At the LDA level, wz-ZnO with a cation-site Ca concentration of 8.33% (stress-free, one quasi-random Zn44Ca4O48 cell) (remark: not checked against measurements) shows a cell parameter a of 3.231 angstrom and a cell parameter c of 5.165 angstrom.
According to r²SCAN+rVV10 with PBEsol's Born charges and ε∞, perovskite SrTiO3 ((001) film clamped to the lattice of LaNiO3, space group I4cm, pseudocubic axes a ≤ b, single domain at 0 K and fixed strain) (remark: this method missed its lab check; the cell is polar, so this may be a frozen ferroelectric's response; omits the quantum motion that keeps real SrTiO3 non-polar) has an orientationally averaged static dielectric constant of 76.3, a static dielectric constant perpendicular to the film of 48.4, an εs along a of 90.2, a static κ along the b axis of 90.2 and a static k value in the c direction of 48.4.
According to PBEsol, wz-GaN with a cation-site B concentration of 16.7% (stress-free, one quasi-random Ga40B8N48 cell, single domain) (remark: not checked against measurements) has an e31 of -0.43 C m⁻², an e15 of -0.24 C m⁻² and an e31,f of -0.34 C m⁻².
According to a collision-limit estimate on ωB97M-V//PBE0-D3(BJ) with Lindemann falloff, the gas-phase reaction TaCp(CO)4 → TaCp(CO)3 + CO (remark: not checked against measurements; a ground state's spin is unsure; the products need a change of spin) has a log10 of the upper-bound rate coefficient in s⁻¹ (300 °C, 100 Pa N2 buffer gas) of 2.6.
According to rev-vdW-DF2, an ordered monolayer of the sulfonic acid C6H6O3S (R-SO3H → RSO3* + ½ H2, R = phenyl) on bare Cu(111) substrate (5.21 molecules per nm², 2 per cell) (remark: not checked against measurements) has an average reaction energy per adsorbate (uncoated surface and gas as reference, negative = favourable) of -0.73 eV, a grafting energy per unit area from the vapour onto the ungrafted surface (negative = favourable) of -3.8 eV/nm² and a work function of the bare surface of 5.07 eV.
At the r²SCAN level, a Ga atom (bonded to 4 O at 1.79 to 1.91 Å) in amorphous gallium zinc oxide with an atomic Ga:Zn ratio of 2:1 (defect-free, quenched sample 1) (remark: such values missed their lab check; a learned potential made the glass) shows a ⁷¹Ga quadrupolar coupling constant C_Q of 23.5 MHz and an asymmetry ηQ of the quadrupole coupling tensor of 0.52.
At the RPBE level, a lone C ad-atom on Co(0001) shows a nearest-neighbor Co distance at the saddle point of the minimum-barrier hop of 1.74 angstrom, an adatom height at the transition state of the easiest hop, relative to the clean surface's outermost atom of 0.96 angstrom, a Bader charge in the transition state (TS) of the easiest hop of -0.72 e and a Hirshfeld spin moment (absolute value) of the diffusing adatom at the top of the lowest hopping barrier of 0.11 μ_B.
At the ωB97X-D3(BJ) level, gaseous ZrClI⁺ (doublet, cation of: chloroiodozirconium) shows a Hirshfeld charge q(Zr) of 0.94 e, a Hirshfeld charge q(Cl) of -0.04 e, a Hirshfeld charge q(I) of 0.10 e, a Hirshfeld spin on Zr of 0.99, a Hirshfeld spin on Cl of 0.01 and a Hirshfeld spin on I of 0.00.
At the ωB97M-V/SMD//B3LYP-D4 level, the aqueous cleavage of the Ge-O bond of GeH(GeH3)2-OH (a cluster model of germanium) by H2O2 (keeping its O-O bond) (3 further explicit waters, etchant at 1 mol/L, associative path) (remark: this method missed its lab check) shows a Gibbs energy change ΔG for forming the prereaction complex from the separated reactants at 25 °C of 22.2 kJ mol⁻¹, a Gibbs activation energy ΔG‡ of TS1 measured from the separate reactants (2 H transfers with formation of the Ge-O bond, 25 °C) of 99.6 kJ mol⁻¹, a ΔG(INT) vs. separated reactants (adduct, 25 °C) of 97.4 kJ mol⁻¹, a free energy of the second transition state (Ge–O bond breaking and 2 hydrogen transfers) with respect to the isolated reactants at 25 °C of 97.8 kJ mol⁻¹ and a Gibbs energy ΔG of the post-reactive complex relative to the reactants at infinite separation (25 °C) of 15.3 kJ mol⁻¹.
At the PBEsol level, wurtzite Ga0.75Sc0.25N with In on 2.08% of the cation sites (stress-free, one quasi-random Ga35Sc12InN48 cell) (remark: not checked against measurements) shows a static dielectric constant perpendicular to c at fixed strain of 11.04 and a static dielectric tensor component ε33 at fixed strain of 13.25.
At the rev-vdW-DF2 level, the dissociation of adsorbed CH3OH into adsorbed CH3O and H on F-precovered Ir(111) (13.6 F atoms per nm²) (1.03 nm² cell) shows a transition-state O–H bond length for the bond being broken of 1.45 angstrom, a TS imaginary mode frequency with a frozen slab (absolute value) of 1193 cm⁻¹, a net QTAIM charge on the adsorbate in the transition state of 0.13 e and a ZPE correction to Ea,fwd of -0.21 eV.
According to harmonic transition-state theory on optB88-vdW//rev-vdW-DF2, the carbon-depositing step CCC* → C2* + C* on aluminum-terminated Al3Ti(110) (remark: the same calculation in rev-vdW-DF2 missed its lab check on barriers; the surface itself rearranges; the barrier may be too low, as DFT didn't follow the whole path) has a log₁₀ of the forward rate constant kf (s⁻¹) at 200 °C of -11.2, a log₁₀ of the forward rate constant kf (s⁻¹) at 300 °C of -6.9, a log₁₀ of the forward rate constant kf (s⁻¹) at 400 °C of -3.9 and a log10(k_rev/s⁻¹) at 300 °C, per site at unit coverages of 6.0.